Task: estimate the HSE06 + SOC result for mobile holes (h⁺) in RbPO2F2 (rubidium difluorophosphate) (Pnma) (remark: The holes are so heavy that they may hop rather than move in bands, which the calculation assumes).
Answer: maximum S²σ/τ at 300 K 5.5 ×10¹⁰ W/(m K² s), maximum S²σ/τ at 600 K 4.2 ×10¹⁰ W/(m K² s) and maximum S²σ/τ at 900 K 3.3 ×10¹⁰ W/(m K² s)

Task: estimate the HSE06 + SOC result for electrons in Ca3Sn2O7 (Cmc21).
Answer: maximum S²σ/τ at 300 K 2.7 ×10¹⁰ W/(m K² s), maximum S²σ/τ at 600 K 7.5 ×10¹⁰ W/(m K² s) and maximum S²σ/τ at 900 K 13 ×10¹⁰ W/(m K² s)

Task: estimate the HSE06 + SOC result for n-type conduction in Ag2In2GeSe6 (Cc).
Answer: maximum S²σ/τ at 300 K 1.7 ×10¹⁰ W/(m K² s), maximum S²σ/τ at 600 K 4.6 ×10¹⁰ W/(m K² s) and maximum S²σ/τ at 900 K 8.7 ×10¹⁰ W/(m K² s)

Q: What does r²SCAN + SOC give for mobile holes (h⁺) in ordered Mg0.5Hg0.5S (P-4m2)?
A: The maximum S²σ/τ at 300 K is 13 ×10¹⁰ W/(m K² s), the maximum S²σ/τ at 600 K is 42 ×10¹⁰ W/(m K² s) and the maximum S²σ/τ at 900 K is 70 ×10¹⁰ W/(m K² s).

Task: estimate the r²SCAN + SOC result for n-type conduction in copper mercury gallium sulfide CuHg2GaS4 (I-4) (remark: The undoped crystal's own electrons and holes change the coefficient by 10 μV/K or more up to 10¹⁸ per cm³ at 600 K and up to 10¹⁹ at 900 K, and the second set's often at heavier doping and lower temperature too. Those values hang on the gap, and on giving electrons and holes the same relaxation time. r2SCAN usually makes a gap too narrow. HSE06 gives these bands a gap of 0.97 eV).
Answer: maximum S²σ/τ at 300 K 0.76 ×10¹⁰ W/(m K² s), maximum S²σ/τ at 600 K 2.4 ×10¹⁰ W/(m K² s) and maximum S²σ/τ at 900 K 5.0 ×10¹⁰ W/(m K² s)

Q: What does HSE06 + SOC give for n-type conduction in ordered Bi2Te0.5S2.5 (C2/m)?
A: The maximum S²σ/τ at 300 K is 12 ×10¹⁰ W/(m K² s), the maximum S²σ/τ at 600 K is 24 ×10¹⁰ W/(m K² s) and the maximum S²σ/τ at 900 K is 35 ×10¹⁰ W/(m K² s).

Task: estimate the HSE06 + SOC result for n-type conduction in β-magnesium orthosilicate.
Answer: maximum S²σ/τ at 300 K 2.6 ×10¹⁰ W/(m K² s), maximum S²σ/τ at 600 K 7.3 ×10¹⁰ W/(m K² s) and maximum S²σ/τ at 900 K 13 ×10¹⁰ W/(m K² s)

Q: What does r²SCAN + SOC give for mobile holes (h⁺) in SrSnSeS (Pmm2) (remark: The undoped crystal's own electrons and holes change the coefficient by 10 μV/K or more up to 10¹⁸ per cm³ at 600 K and up to 10¹⁹ at 900 K, and the second set's often at heavier doping and lower temperature too. Those values hang on the gap, and on giving electrons and holes the same relaxation time. r2SCAN usually makes a gap too narrow. HSE06 gives these bands a gap of 0.47 eV)?
A: The maximum S²σ/τ at 300 K is 9.7 ×10¹⁰ W/(m K² s), the maximum S²σ/τ at 600 K is 30 ×10¹⁰ W/(m K² s) and the maximum S²σ/τ at 900 K is 57 ×10¹⁰ W/(m K² s).

Task: estimate the r²SCAN + SOC result for holes in Rb3Sc(OH)6 (R-3c) (remark: The holes are so heavy that they may hop rather than move in bands, which the calculation assumes).
Answer: maximum S²σ/τ at 300 K 7.9 ×10¹⁰ W/(m K² s), maximum S²σ/τ at 600 K 9.0 ×10¹⁰ W/(m K² s) and maximum S²σ/τ at 900 K 8.9 ×10¹⁰ W/(m K² s)

Q: What does r²SCAN + SOC give for n-type conduction in zinc indium aluminum selenide ZnInAlSe4 (I-4)?
A: The maximum S²σ/τ at 300 K is 2.6 ×10¹⁰ W/(m K² s), the maximum S²σ/τ at 600 K is 9.4 ×10¹⁰ W/(m K² s) and the maximum S²σ/τ at 900 K is 19 ×10¹⁰ W/(m K² s).

Q: What does r²SCAN + SOC give for mobile holes (h⁺) in thallium lead zirconium sulfide Tl2PbZrS4 (C2/c) (remark: The undoped crystal's own electrons and holes change the coefficient by 10 μV/K or more up to 10¹⁸ per cm³ at 900 K, and the second set's often at heavier doping and lower temperature too. Those values hang on the gap, and on giving electrons and holes the same relaxation time. r2SCAN usually makes a gap too narrow. HSE06 gives these bands a gap of 1.19 eV)?
A: The maximum power factor divided by relaxation time at 300 K with a Seebeck coefficient magnitude of at least 100 μV/K is 2.8 ×10¹⁰ W/(m K² s), the maximum power factor divided by relaxation time at 600 K with a Seebeck coefficient magnitude of at least 100 μV/K is 8.9 ×10¹⁰ W/(m K² s) and the maximum power factor divided by relaxation time at 900 K with a Seebeck coefficient magnitude of at least 100 μV/K is 22 ×10¹⁰ W/(m K² s).

Task: estimate the r²SCAN + SOC result for electrons in LaAlH6 (R-3m).
Answer: maximum power factor divided by relaxation time at 300 K with a Seebeck coefficient magnitude of at least 100 μV/K 19 ×10¹⁰ W/(m K² s)

Task: estimate the r²SCAN + SOC result for mobile holes (h⁺) in Cu2HfSeS2 (C2/m) (remark: The undoped crystal's own electrons and holes change the coefficient by 10 μV/K or more up to 10¹⁹ per cm³ at 900 K, and the second set's often at heavier doping and lower temperature too. Those values hang on the gap, and on giving electrons and holes the same relaxation time. r2SCAN usually makes a gap too narrow. HSE06 gives these bands a gap of 1.48 eV).
Answer: maximum power factor divided by relaxation time at 300 K with a Seebeck coefficient magnitude of at least 100 μV/K 8.9 ×10¹⁰ W/(m K² s)

Q: What does r²SCAN + SOC give for mobile holes (h⁺) in titanium ruthenium silicide TiRuSi (Pnma) (remark: The undoped crystal's own electrons and holes change the coefficient by 10 μV/K or more up to 10²¹ per cm³ at 300 K, up to 10²¹ at 600 K and up to 10²¹ at 900 K, and the second set's often at heavier doping and lower temperature too. Those values, of which some even have their sign reversed, hang on the overlap, and on giving electrons and holes the same relaxation time. HSE06 gives these bands no gap)?
A: The maximum S²σ/τ at 300 K is 0.27 ×10¹⁰ W/(m K² s), the maximum S²σ/τ at 600 K is 1.0 ×10¹⁰ W/(m K² s) and the maximum S²σ/τ at 900 K is 0.69 ×10¹⁰ W/(m K² s).

Task: estimate the HSE06 + SOC result for mobile holes (h⁺) in anti-Ruddlesden–Popper Ca4As2O.
Answer: maximum S²σ/τ at 300 K 5.4 ×10¹⁰ W/(m K² s), maximum S²σ/τ at 600 K 17 ×10¹⁰ W/(m K² s) and maximum S²σ/τ at 900 K 33 ×10¹⁰ W/(m K² s)

Q: What does r²SCAN + SOC give for n-type conduction in CaTiO3 (calcium titanate) (Cmcm)?
A: The maximum power factor divided by relaxation time at 300 K with a Seebeck coefficient magnitude of at least 100 μV/K is 19 ×10¹⁰ W/(m K² s).